Simulation summary

When MgFeF4 in Cmmm is calculated with PET-OMat-S (machine-learned potential), the bulk elastic modulus is 92 GPa.